Relaxed structures from a DFT study of Ti at the coincidence interface of Rh(111) with TiN(001)

They can include metastable forms and reference structures, such as a clean host or a free molecule. Learned potentials proposed many of the starting structures, and made any amorphous part.

A periodic cell (N44Rh95Ti45), relaxed in r2SCAN with the first 38 atoms held:
184
Lattice="-2.6874 9.3093 0 -10.7495 0 0 0.4083 1.3822 21.9983" pbc="T T T"
N -6.881 10.196 18.382
Ti -6.222 1.343 18.542
N -8.317 1.757 18.542
N -1.761 2.547 18.546
Ti -3.831 2.932 18.534
N -5.904 3.469 18.491
Ti -7.936 3.831 18.547
N -10.029 4.297 18.529
N -3.457 5.067 18.523
Ti -5.543 5.539 18.524
N -7.606 6.022 18.494
N -11.761 6.814 18.474
N -5.158 7.612 18.507
Ti -7.256 8.15 18.543
N -9.307 8.539 18.509
Ti -4.852 9.744 18.547
Ti -10.439 2.173 18.62
Ti -1.404 4.754 18.635
Ti -9.648 6.369 18.592
Ti -3.11 7.27 18.577
Ti -11.348 8.917 18.623
N -2.752 9.334 18.558
Rh -2.211 2.111 20.636
Rh -3.568 4.478 20.612
Rh -7.611 6.613 20.608
Rh -4.902 6.829 20.635
Rh -8.946 8.991 20.632
Rh -7.676 2.021 20.659
Rh -6.253 4.283 20.658
Rh -3.489 9.085 20.696
Rh -4.891 2.052 20.825
Rh -9.053 4.38 20.77
Rh -6.227 9.084 20.819
Rh -2.175 6.724 20.885
Rh -10.283 2.064 21.022
Rh -0.878 4.394 21.004
Rh -10.323 6.718 20.964
Rh -11.631 9.037 21.001
Rh -6.687 4.533 0.896
Rh -8.043 6.857 0.942
Rh -8.046 2.215 0.963
Rh -5.343 2.226 0.958
Rh -2.684 2.229 1.024
Rh -9.361 4.553 1.041
Rh -4.015 4.583 0.96
Rh -5.34 6.904 0.975
Rh -9.399 9.185 0.955
Rh -6.689 9.218 0.99
Rh -1.3 4.544 1.148
Rh -10.695 6.895 1.117
Rh -2.657 6.872 1.101
Rh -12.037 9.219 1.141
Rh -4.016 9.201 1.054
Rh -10.697 2.223 1.153
Rh -5.355 3.78 3.119
Rh -6.691 1.448 3.183
Rh -4.031 1.447 3.176
Rh -1.328 1.444 3.235
Rh -8.015 3.774 3.191
Rh -2.689 3.774 3.213
Rh -9.349 6.098 3.243
Rh -6.698 6.091 3.152
Rh -4.03 6.103 3.194
Rh -8.043 8.424 3.187
Rh -5.371 8.428 3.189
Rh -2.653 8.429 3.246
Rh -9.34 1.457 3.28
Rh -10.701 3.786 3.258
Rh -12.051 6.105 3.265
Rh -10.69 8.421 3.256
Rh -10.704 0.677 5.408
Rh -5.384 0.674 5.417
Rh -2.683 0.664 5.371
Rh -6.715 2.987 5.424
Rh -4.041 2.993 5.37
Rh -1.307 2.998 5.38
Rh -5.382 5.323 5.366
Rh -2.66 5.31 5.37
Rh -4.004 7.643 5.365
Rh -12.043 7.665 5.442
Rh -6.726 7.652 5.39
Rh -8.02 0.678 5.49
Rh -9.354 3.003 5.466
Rh -10.699 5.341 5.46
Rh -8.04 5.313 5.456
Rh -9.373 7.654 5.5
Rh -2.662 2.218 7.502
Rh -1.316 4.54 7.536
Rh -4.021 4.559 7.495
Rh -2.672 6.843 7.524
Rh -5.355 6.913 7.51
Rh -4.003 9.187 7.516
Rh -10.72 2.22 7.557
Rh -5.392 2.22 7.589
Rh -6.721 4.525 7.625
Rh -12.062 9.218 7.623
Rh -6.724 9.215 7.554
Rh -9.353 4.544 7.707
Rh -8.03 6.844 7.693
Rh -10.727 6.921 7.705
Ti -8.017 2.22 7.758
Rh -9.379 9.213 7.779
Rh -1.314 1.435 9.734
Rh -3.958 1.459 9.707
Rh -5.291 3.774 9.735
Rh -2.658 3.761 9.703
Rh -4.022 6.089 9.691
Rh -5.338 8.43 9.692
Rh -9.442 1.451 9.801
Rh -10.792 3.745 9.752
Rh -6.625 6.084 9.794
Rh -1.393 6.067 9.756
Rh -2.706 8.404 9.763
Rh -7.94 8.383 10.012
Rh -10.818 8.474 10.036
Rh -6.614 1.404 10.055
Rh -8.047 3.805 10.059
Rh -9.438 6.127 10.088
Ti -1.734 2.628 12.002
Ti -3.436 5.081 11.971
Ti -5.114 7.579 12.02
Ti -4.132 0.843 12.089
Ti -8.36 1.756 12.125
Ti -5.876 3.419 12.109
Ti -10.069 4.266 12.096
Ti -7.6 5.97 12.131
Ti -11.8 6.846 12.088
Ti -2.744 9.438 12.074
N -6.273 1.334 12.202
N -7.971 3.846 12.209
N -9.676 6.37 12.2
N -7.251 8.085 12.171
Ti -9.329 8.533 12.171
N -11.38 8.917 12.18
N -10.42 2.177 12.313
N -3.804 2.999 12.307
N -1.381 4.704 12.332
N -5.513 5.524 12.291
N -3.082 7.228 12.301
N -4.785 9.779 12.285
N -6.868 10.197 14.247
Ti -6.268 1.33 14.299
N -8.342 1.738 14.277
Ti -10.425 2.173 14.331
N -1.738 2.583 14.312
Ti -3.796 3.002 14.287
N -5.893 3.429 14.272
Ti -7.979 3.854 14.316
N -10.053 4.28 14.289
Ti -1.38 4.717 14.303
N -3.446 5.117 14.312
Ti -5.516 5.542 14.296
N -7.607 5.969 14.266
Ti -9.691 6.378 14.302
N -11.76 6.818 14.276
Ti -3.088 7.24 14.294
N -5.159 7.657 14.269
Ti -7.235 8.083 14.289
N -9.32 8.509 14.263
Ti -11.404 8.924 14.316
N -2.716 9.354 14.284
Ti -4.778 9.766 14.289
N -6.267 1.325 16.418
Ti -8.347 1.735 16.412
Ti -1.738 2.581 16.445
N -3.816 3.004 16.436
Ti -5.898 3.449 16.387
N -7.974 3.861 16.436
Ti -10.05 4.276 16.439
Ti -3.441 5.106 16.446
N -5.525 5.544 16.436
Ti -7.612 6.002 16.39
N -9.683 6.401 16.434
Ti -11.759 6.817 16.435
Ti -5.157 7.636 16.404
N -7.239 8.089 16.416
Ti -9.321 8.526 16.378
Ti -2.72 9.353 16.432
N -4.793 9.766 16.439
Ti -6.866 10.187 16.36
N -10.416 2.159 16.481
N -1.373 4.69 16.478
N -3.085 7.23 16.458
N -11.396 8.938 16.452

A periodic cell (N44Rh95Ti45), relaxed in r2SCAN with the first 38 atoms held:
184
Lattice="-2.6874 9.3093 0 -10.7495 0 0 0.4083 1.3822 21.9983" pbc="T T T"
N -6.881 10.196 18.382
Ti -6.222 1.343 18.542
N -8.317 1.757 18.542
N -1.761 2.547 18.546
Ti -3.831 2.932 18.534
N -5.904 3.469 18.491
Ti -7.936 3.831 18.547
N -10.029 4.297 18.529
N -3.457 5.067 18.523
Ti -5.543 5.539 18.524
N -7.606 6.022 18.494
N -11.761 6.814 18.474
N -5.158 7.612 18.507
Ti -7.256 8.15 18.543
N -9.307 8.539 18.509
Ti -4.852 9.744 18.547
Ti -10.439 2.173 18.62
Ti -1.404 4.754 18.635
Ti -9.648 6.369 18.592
Ti -3.11 7.27 18.577
Ti -11.348 8.917 18.623
N -2.752 9.334 18.558
Rh -2.211 2.111 20.636
Rh -3.568 4.478 20.612
Rh -7.611 6.613 20.608
Rh -4.902 6.829 20.635
Rh -8.946 8.991 20.632
Rh -7.676 2.021 20.659
Rh -6.253 4.283 20.658
Rh -3.489 9.085 20.696
Rh -4.891 2.052 20.825
Rh -9.053 4.38 20.77
Rh -6.227 9.084 20.819
Rh -2.175 6.724 20.885
Rh -10.283 2.064 21.022
Rh -0.878 4.394 21.004
Rh -10.323 6.718 20.964
Rh -11.631 9.037 21.001
Rh -6.693 4.535 0.9
Rh -8.052 6.857 0.937
Rh -8.053 2.216 0.951
Rh -5.352 2.231 0.957
Rh -2.693 2.235 1.019
Rh -9.37 4.554 1.044
Rh -4.023 4.586 0.957
Rh -5.347 6.904 0.976
Rh -9.407 9.187 0.958
Rh -6.695 9.218 0.985
Rh -10.706 6.898 1.117
Rh -2.664 6.874 1.101
Rh -12.045 9.218 1.142
Rh -4.021 9.201 1.053
Rh -10.702 2.227 1.151
Rh -1.309 4.55 1.151
Rh -5.373 3.775 3.136
Rh -6.712 6.095 3.149
Rh -6.703 1.45 3.173
Rh -1.342 1.448 3.227
Rh -4.031 1.455 3.153
Rh -8.028 3.772 3.189
Rh -2.697 3.78 3.215
Rh -9.361 6.092 3.222
Rh -4.043 6.104 3.196
Rh -8.055 8.425 3.178
Rh -5.384 8.431 3.186
Rh -2.666 8.431 3.249
Rh -9.366 1.464 3.263
Rh -10.709 3.782 3.275
Rh -12.057 6.111 3.271
Rh -10.702 8.439 3.273
Rh -10.722 0.679 5.41
Rh -5.399 0.67 5.394
Rh -2.698 0.666 5.365
Rh -6.729 2.986 5.421
Rh -4.052 2.999 5.363
Rh -1.327 2.993 5.384
Rh -8.06 5.328 5.449
Rh -5.397 5.325 5.366
Rh -2.67 5.327 5.372
Rh -4.024 7.65 5.369
Rh -6.745 7.662 5.378
Rh -8.033 0.677 5.478
Rh -9.376 3.015 5.466
Rh -10.718 5.345 5.466
Rh -12.053 7.675 5.45
Rh -9.392 7.665 5.487
Rh -2.693 2.222 7.502
Rh -1.355 4.529 7.542
Rh -4.028 4.584 7.498
Rh -5.391 6.9 7.505
Rh -2.679 6.866 7.531
Rh -6.747 9.226 7.521
Rh -4.025 9.193 7.521
Rh -10.744 2.228 7.564
Rh -5.403 2.214 7.577
Rh -6.715 4.519 7.606
Rh -12.077 9.215 7.627
Rh -8.022 2.213 7.729
Rh -9.388 4.598 7.718
Rh -10.722 6.928 7.719
Rh -8.063 6.888 7.659
Ti -9.382 9.194 7.788
Rh -1.352 1.437 9.736
Rh -4.014 1.456 9.703
Rh -5.32 3.793 9.738
Rh -2.696 3.764 9.712
Rh -4.057 6.105 9.694
Rh -5.397 8.429 9.691
Rh -9.478 1.443 9.799
Rh -10.827 3.751 9.751
Rh -6.676 6.092 9.769
Rh -1.428 6.063 9.768
Rh -2.75 8.409 9.767
Rh -8.011 8.402 9.902
Rh -6.689 1.464 10.04
Rh -10.864 8.445 10.015
Rh -8.083 3.778 10.088
Rh -9.467 6.128 10.091
Ti -1.729 2.632 12.021
Ti -3.431 5.09 11.969
Ti -5.116 7.581 12.014
Ti -4.125 0.818 12.062
Ti -8.359 1.74 12.124
Ti -5.859 3.412 12.105
Ti -10.063 4.263 12.105
Ti -7.587 5.975 12.124
Ti -11.79 6.84 12.094
Ti -9.312 8.513 12.148
Ti -2.739 9.436 12.078
N -6.262 1.313 12.185
N -7.964 3.849 12.208
N -9.666 6.37 12.204
N -7.222 8.066 12.239
N -11.37 8.916 12.195
N -10.415 2.178 12.309
N -3.799 2.998 12.304
N -1.374 4.703 12.332
N -5.504 5.521 12.302
N -3.075 7.227 12.307
N -4.777 9.772 12.288
N -6.863 10.194 14.248
Ti -6.259 1.316 14.292
N -8.335 1.733 14.276
Ti -10.419 2.167 14.331
N -1.734 2.581 14.309
Ti -3.793 2.997 14.284
N -5.887 3.424 14.269
Ti -7.971 3.85 14.308
N -10.047 4.278 14.288
Ti -1.377 4.716 14.307
N -3.441 5.115 14.315
Ti -5.509 5.538 14.298
N -7.6 5.964 14.272
Ti -9.683 6.378 14.304
N -11.754 6.817 14.278
Ti -3.082 7.242 14.293
N -5.15 7.653 14.281
Ti -7.228 8.081 14.292
N -9.312 8.505 14.26
Ti -11.395 8.923 14.314
N -2.711 9.354 14.289
Ti -4.776 9.766 14.291
N -6.264 1.324 16.416
Ti -8.341 1.734 16.41
Ti -1.737 2.58 16.442
N -3.814 3.002 16.435
Ti -5.894 3.445 16.386
N -7.971 3.859 16.432
Ti -10.047 4.274 16.438
Ti -3.439 5.105 16.448
N -5.523 5.543 16.438
Ti -7.61 5.998 16.396
N -9.68 6.399 16.436
Ti -11.755 6.816 16.435
Ti -5.155 7.636 16.411
N -7.235 8.086 16.426
Ti -9.317 8.525 16.383
Ti -2.716 9.353 16.434
N -4.79 9.765 16.44
Ti -6.864 10.187 16.364
N -10.412 2.158 16.48
N -1.37 4.689 16.479
N -3.082 7.229 16.459
N -11.392 8.937 16.453

A periodic cell (N44Rh95Ti45), relaxed in r2SCAN with the first 38 atoms held:
184
Lattice="-2.6874 9.3093 0 -10.7495 0 0 0.4083 1.3822 21.9983" pbc="T T T"
N -6.881 10.196 18.382
Ti -6.222 1.343 18.542
N -8.317 1.757 18.542
N -1.761 2.547 18.546
Ti -3.831 2.932 18.534
N -5.904 3.469 18.491
Ti -7.936 3.831 18.547
N -10.029 4.297 18.529
N -3.457 5.067 18.523
Ti -5.543 5.539 18.524
N -7.606 6.022 18.494
N -11.761 6.814 18.474
N -5.158 7.612 18.507
Ti -7.256 8.15 18.543
N -9.307 8.539 18.509
Ti -4.852 9.744 18.547
Ti -10.439 2.173 18.62
Ti -1.404 4.754 18.635
Ti -9.648 6.369 18.592
Ti -3.11 7.27 18.577
Ti -11.348 8.917 18.623
N -2.752 9.334 18.558
Rh -2.211 2.111 20.636
Rh -3.568 4.478 20.612
Rh -7.611 6.613 20.608
Rh -4.902 6.829 20.635
Rh -8.946 8.991 20.632
Rh -7.676 2.021 20.659
Rh -6.253 4.283 20.658
Rh -3.489 9.085 20.696
Rh -4.891 2.052 20.825
Rh -9.053 4.38 20.77
Rh -6.227 9.084 20.819
Rh -2.175 6.724 20.885
Rh -10.283 2.064 21.022
Rh -0.878 4.394 21.004
Rh -10.323 6.718 20.964
Rh -11.631 9.037 21.001
Rh -6.698 4.526 0.902
Rh -8.057 6.852 0.94
Rh -8.058 2.207 0.955
Rh -5.353 2.219 0.96
Rh -2.691 2.222 1.021
Rh -9.377 4.548 1.042
Rh -4.024 4.574 0.962
Rh -5.351 6.894 0.976
Rh -9.413 9.178 0.954
Rh -6.698 9.211 0.989
Rh -10.708 6.889 1.125
Rh -2.665 6.865 1.102
Rh -12.047 9.215 1.147
Rh -4.025 9.196 1.051
Rh -10.707 2.219 1.162
Rh -1.307 4.54 1.15
Rh -5.378 3.761 3.134
Rh -6.715 6.083 3.148
Rh -6.71 1.438 3.178
Rh -4.038 1.438 3.174
Rh -1.34 1.435 3.238
Rh -8.022 3.77 3.166
Rh -2.715 3.771 3.196
Rh -9.368 6.092 3.248
Rh -4.049 6.091 3.195
Rh -8.059 8.413 3.178
Rh -5.384 8.42 3.186
Rh -2.674 8.4 3.231
Rh -9.363 1.448 3.292
Rh -10.706 3.765 3.284
Rh -12.062 6.087 3.274
Rh -10.713 8.428 3.283
Rh -10.726 0.676 5.429
Rh -5.4 0.656 5.398
Rh -2.691 0.651 5.37
Rh -6.735 2.979 5.413
Rh -4.044 2.979 5.364
Rh -1.32 2.979 5.401
Rh -8.062 5.308 5.442
Rh -5.395 5.299 5.361
Rh -2.676 5.308 5.378
Rh -6.739 7.639 5.375
Rh -4.026 7.632 5.37
Rh -8.047 0.665 5.502
Rh -9.389 2.991 5.498
Rh -10.724 5.317 5.474
Rh -9.398 7.64 5.502
Rh -12.069 7.651 5.452
Rh -2.685 2.188 7.504
Rh -4.032 4.536 7.495
Rh -5.404 6.846 7.5
Rh -2.701 6.87 7.536
Rh -6.744 9.188 7.533
Rh -4.032 9.179 7.519
Ti -10.763 2.2 7.631
Rh -5.398 2.198 7.564
Rh -6.734 4.521 7.595
Rh -1.337 4.507 7.552
Rh -12.107 9.211 7.64
Rh -9.394 4.546 7.728
Rh -10.734 6.858 7.714
Rh -8.059 6.872 7.683
Rh -8.04 2.221 7.755
Rh -9.4 9.182 7.78
Rh -4.02 1.425 9.69
Rh -1.369 1.408 9.742
Rh -5.336 3.747 9.723
Rh -2.7 3.73 9.714
Rh -4.064 6.067 9.686
Rh -5.387 8.39 9.678
Rh -9.497 1.414 9.817
Rh -10.852 3.729 9.776
Rh -6.683 6.046 9.774
Rh -1.443 6.047 9.767
Rh -2.75 8.391 9.779
Rh -10.851 8.435 10.031
Rh -7.981 8.363 10.007
Rh -6.686 1.399 10.078
Rh -8.113 3.732 10.092
Rh -9.48 6.098 10.098
Ti -3.427 5.095 11.973
Ti -5.106 7.585 11.996
Ti -4.124 0.844 12.074
Ti -1.72 2.644 12.069
Ti -5.864 3.424 12.094
Ti -10.057 4.264 12.143
Ti -7.598 5.974 12.119
Ti -11.79 6.84 12.096
Ti -2.74 9.44 12.125
N -6.263 1.331 12.191
Ti -8.358 1.758 12.162
N -7.96 3.859 12.211
N -9.671 6.373 12.207
N -7.243 8.085 12.17
Ti -9.331 8.539 12.162
N -11.376 8.924 12.18
N -10.406 2.176 12.3
N -3.8 3.008 12.301
N -1.364 4.71 12.322
N -5.504 5.529 12.293
N -3.076 7.236 12.299
N -4.778 9.787 12.275
N -6.865 10.2 14.243
Ti -6.257 1.327 14.295
N -8.334 1.74 14.28
Ti -10.419 2.17 14.34
N -1.734 2.588 14.304
Ti -3.796 3.009 14.286
N -5.888 3.432 14.27
Ti -7.966 3.863 14.316
N -10.046 4.282 14.29
Ti -1.38 4.725 14.315
N -3.442 5.122 14.309
Ti -5.511 5.549 14.292
N -7.601 5.973 14.266
Ti -9.683 6.385 14.303
N -11.757 6.822 14.277
Ti -3.088 7.245 14.295
N -5.156 7.661 14.268
Ti -7.23 8.084 14.284
N -9.314 8.511 14.262
Ti -11.397 8.918 14.318
N -2.713 9.357 14.29
Ti -4.782 9.767 14.291
N -6.263 1.327 16.416
Ti -8.341 1.738 16.408
Ti -1.737 2.582 16.436
N -3.815 3.006 16.435
Ti -5.894 3.451 16.388
N -7.97 3.862 16.435
Ti -10.046 4.278 16.435
Ti -3.44 5.108 16.446
N -5.523 5.546 16.436
Ti -7.608 6.004 16.392
N -9.68 6.403 16.435
Ti -11.757 6.819 16.436
Ti -5.156 7.638 16.408
N -7.236 8.091 16.415
Ti -9.317 8.527 16.38
Ti -2.719 9.354 16.427
N -4.792 9.767 16.439
Ti -6.863 10.189 16.359
N -10.413 2.161 16.481
N -1.371 4.693 16.477
N -3.083 7.23 16.457
N -11.393 8.939 16.453

A periodic cell (N44Rh95Ti45), relaxed in r2SCAN with the first 38 atoms held:
184
Lattice="-2.6874 9.3093 0 -10.7495 0 0 0.4083 1.3822 21.9983" pbc="T T T"
N -6.881 10.196 18.382
Ti -6.222 1.343 18.542
N -8.317 1.757 18.542
N -1.761 2.547 18.546
Ti -3.831 2.932 18.534
N -5.904 3.469 18.491
Ti -7.936 3.831 18.547
N -10.029 4.297 18.529
N -3.457 5.067 18.523
Ti -5.543 5.539 18.524
N -7.606 6.022 18.494
N -11.761 6.814 18.474
N -5.158 7.612 18.507
Ti -7.256 8.15 18.543
N -9.307 8.539 18.509
Ti -4.852 9.744 18.547
Ti -10.439 2.173 18.62
Ti -1.404 4.754 18.635
Ti -9.648 6.369 18.592
Ti -3.11 7.27 18.577
Ti -11.348 8.917 18.623
N -2.752 9.334 18.558
Rh -2.211 2.111 20.636
Rh -3.568 4.478 20.612
Rh -7.611 6.613 20.608
Rh -4.902 6.829 20.635
Rh -8.946 8.991 20.632
Rh -7.676 2.021 20.659
Rh -6.253 4.283 20.658
Rh -3.489 9.085 20.696
Rh -4.891 2.052 20.825
Rh -9.053 4.38 20.77
Rh -6.227 9.084 20.819
Rh -2.175 6.724 20.885
Rh -10.283 2.064 21.022
Rh -0.878 4.394 21.004
Rh -10.323 6.718 20.964
Rh -11.631 9.037 21.001
Rh -6.685 4.538 0.899
Rh -8.041 6.863 0.939
Rh -8.042 2.223 0.957
Rh -5.338 2.234 0.957
Rh -2.68 2.238 1.024
Rh -9.359 4.56 1.042
Rh -4.012 4.588 0.957
Rh -5.333 6.909 0.972
Rh -9.397 9.191 0.955
Rh -6.682 9.225 0.986
Rh -1.298 4.55 1.15
Rh -10.692 6.902 1.118
Rh -2.652 6.875 1.106
Rh -12.034 9.226 1.14
Rh -4.012 9.207 1.054
Rh -10.693 2.231 1.153
Rh -5.356 3.781 3.132
Rh -6.695 6.101 3.142
Rh -6.683 1.456 3.173
Rh -4.023 1.454 3.172
Rh -1.326 1.452 3.232
Rh -8.01 3.785 3.193
Rh -2.685 3.781 3.214
Rh -9.343 6.114 3.237
Rh -4.029 6.111 3.189
Rh -8.034 8.433 3.177
Rh -5.368 8.438 3.187
Rh -2.653 8.439 3.244
Rh -9.338 1.465 3.271
Rh -10.687 3.786 3.271
Rh -12.044 6.114 3.261
Rh -10.686 8.442 3.268
Rh -5.365 5.343 5.344
Rh -10.701 0.69 5.404
Rh -5.372 0.679 5.409
Rh -2.675 0.674 5.368
Rh -6.702 3.005 5.42
Rh -4.032 3.008 5.367
Rh -1.305 3.012 5.38
Rh -8.032 5.333 5.445
Rh -2.658 5.333 5.362
Rh -10.707 5.357 5.429
Rh -12.041 7.674 5.438
Rh -6.717 7.662 5.383
Rh -4.002 7.657 5.364
Rh -8.012 0.671 5.454
Rh -9.348 3.021 5.457
Rh -9.366 7.661 5.493
Rh -2.66 2.239 7.505
Rh -4.013 4.579 7.496
Rh -1.306 4.562 7.531
Rh -5.36 6.902 7.511
Rh -2.657 6.872 7.525
Rh -3.993 9.205 7.516
Rh -10.715 2.242 7.56
Rh -5.362 2.234 7.578
Rh -6.706 4.541 7.627
Rh -12.058 9.228 7.617
Rh -6.712 9.222 7.555
Rh -7.998 2.24 7.736
Rh -9.354 4.578 7.728
Rh -10.711 6.912 7.7
Rh -8.034 6.879 7.678
Rh -9.363 9.205 7.78
Rh -1.305 1.449 9.726
Rh -3.969 1.471 9.706
Rh -5.282 3.787 9.732
Rh -2.65 3.78 9.718
Rh -4.018 6.109 9.69
Rh -5.328 8.456 9.704
Rh -9.423 1.493 9.798
Rh -10.784 3.753 9.756
Rh -12.129 6.078 9.755
Rh -6.657 6.089 9.781
Rh -2.699 8.414 9.761
Ti -8.006 3.812 9.945
Rh -7.943 8.386 10.011
Rh -10.807 8.5 10.028
Rh -6.66 1.485 10.092
Rh -9.413 6.094 10.099
Ti -1.749 2.614 11.998
Ti -3.437 5.083 11.973
Ti -5.116 7.574 12.014
Ti -4.133 0.826 12.073
Ti -5.852 3.406 12.121
N -7.986 3.836 12.114
Ti -10.109 4.267 12.131
Ti -7.599 5.967 12.143
Ti -11.813 6.853 12.083
Ti -2.76 9.431 12.073
N -6.27 1.316 12.193
Ti -8.377 1.724 12.159
N -9.685 6.371 12.203
N -7.253 8.074 12.166
Ti -9.331 8.512 12.165
N -11.387 8.912 12.178
N -10.443 2.164 12.326
N -3.808 2.994 12.308
N -1.391 4.697 12.334
N -5.506 5.524 12.303
N -3.087 7.223 12.307
N -4.792 9.77 12.294
N -6.873 10.189 14.248
Ti -6.265 1.318 14.289
N -8.346 1.733 14.28
Ti -10.435 2.163 14.331
N -1.745 2.577 14.318
Ti -3.801 2.995 14.294
N -5.898 3.423 14.267
Ti -7.98 3.851 14.293
N -10.058 4.275 14.289
Ti -1.386 4.715 14.312
N -3.45 5.113 14.317
Ti -5.516 5.537 14.294
N -7.611 5.96 14.267
Ti -9.697 6.378 14.298
N -11.764 6.815 14.279
Ti -3.094 7.237 14.301
N -5.163 7.652 14.273
Ti -7.236 8.076 14.291
N -9.323 8.503 14.262
Ti -11.408 8.918 14.319
N -2.722 9.349 14.291
Ti -4.785 9.76 14.295
N -6.269 1.322 16.412
Ti -8.347 1.738 16.402
Ti -1.74 2.579 16.448
N -3.818 3.001 16.438
Ti -5.907 3.446 16.381
N -7.976 3.858 16.438
Ti -10.047 4.275 16.432
Ti -3.443 5.103 16.449
N -5.528 5.541 16.436
Ti -7.615 5.993 16.384
N -9.684 6.399 16.433
Ti -11.762 6.815 16.436
Ti -5.161 7.633 16.407
N -7.241 8.086 16.417
Ti -9.322 8.522 16.379
Ti -2.721 9.35 16.436
N -4.795 9.764 16.442
Ti -6.87 10.185 16.362
N -10.418 2.157 16.482
N -1.376 4.688 16.48
N -3.086 7.227 16.461
N -11.397 8.935 16.453

A slab (N44Rh95Ti45), relaxed in r2SCAN with the first 38 atoms held:
184
Lattice="-2.6874 9.3093 0 -10.7495 0 0 0 0 32.61" pbc="T T F"
N -4.193 0.887 12.735
N -5.904 3.469 12.844
N -7.606 6.022 12.847
N -11.761 6.814 12.827
N -0.064 0.025 12.911
Ti -2.164 0.435 12.9
Ti -6.222 1.343 12.895
N -8.317 1.757 12.895
N -1.761 2.547 12.899
Ti -3.831 2.932 12.887
Ti -7.936 3.831 12.899
N -10.029 4.297 12.882
N -3.457 5.067 12.876
Ti -5.543 5.539 12.877
Ti -9.648 6.369 12.945
Ti -3.11 7.27 12.93
N -5.158 7.612 12.86
Ti -7.256 8.15 12.896
N -9.307 8.539 12.862
Ti -10.439 2.173 12.973
Ti -1.404 4.754 12.988
Ti -11.348 8.917 12.976
Rh -7.676 2.021 15.012
Rh -2.211 2.111 14.989
Rh -6.253 4.283 15.011
Rh -3.568 4.478 14.965
Rh -7.611 6.613 14.961
Rh -4.902 6.829 14.988
Rh -8.946 8.991 14.985
Rh -3.489 9.085 15.049
Rh -9.053 4.38 15.123
Rh -4.891 2.052 15.178
Rh -2.175 6.724 15.238
Rh -6.227 9.084 15.172
Rh -10.323 6.718 15.317
Rh -10.283 2.064 15.375
Rh -11.627 4.394 15.357
Rh -11.631 9.037 15.354
N -2.106 0.466 6.511
N -6.268 1.318 6.505
N -10.417 2.161 6.524
N -3.818 3.008 6.507
N -7.977 3.856 6.517
N -1.376 4.698 6.52
N -5.529 5.545 6.51
N -9.686 6.393 6.516
N -3.086 7.236 6.519
N -7.242 8.084 6.502
N -11.396 8.932 6.518
Ti -0.032 0.046 6.69
Ti -4.186 0.891 6.658
Ti -8.344 1.738 6.687
Ti -1.737 2.585 6.686
Ti -5.9 3.433 6.672
Ti -10.052 4.276 6.687
Ti -3.448 5.12 6.683
Ti -7.612 5.971 6.678
Ti -11.761 6.815 6.68
Ti -5.159 7.658 6.675
Ti -9.324 8.508 6.677
N -4.187 0.891 8.623
N -5.897 3.43 8.644
N -0.032 0.044 8.669
Ti -2.11 0.463 8.67
Ti -6.264 1.319 8.665
N -8.343 1.737 8.665
Ti -10.416 2.161 8.695
N -1.741 2.583 8.666
Ti -3.819 3.006 8.667
Ti -7.976 3.856 8.678
N -10.052 4.276 8.665
Ti -1.374 4.699 8.682
N -3.451 5.123 8.663
Ti -5.529 5.547 8.67
N -7.609 5.969 8.654
Ti -9.687 6.393 8.678
N -11.76 6.815 8.656
Ti -3.084 7.235 8.681
N -5.164 7.662 8.65
Ti -7.241 8.087 8.661
N -9.321 8.509 8.652
Ti -11.398 8.932 8.685
Ti -4.186 0.886 10.699
Ti -5.902 3.45 10.719
Ti -7.619 5.996 10.734
Ti -5.155 7.638 10.73
Ti -9.326 8.521 10.732
Ti -0.033 0.042 10.761
N -2.106 0.458 10.8
N -6.27 1.323 10.792
Ti -8.345 1.738 10.752
N -10.417 2.158 10.837
Ti -1.737 2.578 10.755
N -3.818 3.003 10.792
N -7.976 3.858 10.809
Ti -10.054 4.28 10.768
N -1.373 4.693 10.831
Ti -3.437 5.101 10.754
N -5.529 5.545 10.795
N -9.684 6.399 10.814
Ti -11.759 6.814 10.769
N -3.086 7.234 10.818
N -7.243 8.088 10.789
N -11.397 8.936 10.827
Rh -6.306 1.256 17.304
Rh -3.593 1.294 17.342
Rh -7.639 3.595 17.312
Rh -4.932 3.612 17.323
Rh -6.276 5.915 17.257
Rh -3.607 5.966 17.318
Rh -7.633 8.239 17.305
Rh -4.931 8.283 17.335
Rh -0.929 1.278 17.406
Rh -2.279 3.619 17.378
Rh -8.957 5.933 17.383
Rh -8.945 1.286 17.49
Rh -10.297 3.609 17.502
Rh -11.65 5.931 17.502
Rh -13.005 8.254 17.453
Rh -10.291 8.271 17.461
Rh -4.935 0.496 19.531
Rh -2.258 0.513 19.539
Rh -6.276 2.829 19.526
Rh -3.606 2.832 19.54
Rh -7.607 5.143 19.511
Rh -4.942 5.161 19.505
Rh -6.282 7.476 19.514
Rh -10.322 0.502 19.6
Rh -7.611 0.512 19.591
Rh -8.95 2.833 19.617
Rh -0.924 2.833 19.595
Rh -10.294 5.162 19.618
Rh -2.276 5.162 19.585
Rh -11.65 7.488 19.619
Rh -8.941 7.481 19.575
Rh -3.62 7.489 19.563
Rh -4.94 2.037 21.761
Rh -10.311 2.052 21.787
Rh -7.612 2.06 21.79
Rh -2.263 2.051 21.767
Rh -11.653 4.386 21.783
Rh -8.955 4.386 21.786
Rh -6.277 4.375 21.768
Rh -3.608 4.381 21.762
Rh -10.294 6.718 21.793
Rh -7.613 6.709 21.768
Rh -4.953 6.712 21.756
Rh -2.255 6.713 21.783
Rh -11.647 9.041 21.796
Rh -8.952 9.029 21.781
Rh -6.294 9.026 21.758
Rh -3.602 9.032 21.775
Rh -3.608 1.255 23.944
Rh -0.915 1.278 23.943
Rh -4.925 3.574 23.944
Rh -2.244 3.626 23.943
Rh -3.607 5.934 23.941
Rh -13.001 8.262 23.947
Rh -4.962 8.264 23.945
Rh -8.96 1.281 23.96
Rh -6.266 1.256 23.958
Rh -10.322 3.588 23.952
Rh -7.628 3.629 23.961
Rh -11.65 5.937 23.952
Rh -8.947 5.95 23.96
Rh -6.287 5.946 23.951
Rh -10.287 8.258 23.965
Ti -7.62 8.252 24.043
Rh -10.313 0.499 26.093
Rh -7.612 0.499 26.112
Rh -4.935 0.489 26.122
Rh -2.26 0.495 26.1
Rh -8.966 2.835 26.1
Rh -6.281 2.836 26.099
Rh -3.588 2.831 26.093
Rh -0.913 2.827 26.097
Rh -10.318 5.149 26.099
Rh -4.933 5.137 26.092
Rh -7.622 5.169 26.119
Rh -2.253 5.168 26.098
Rh -11.664 7.484 26.101
Rh -8.958 7.488 26.124
Rh -6.286 7.486 26.114
Rh -3.591 7.483 26.092
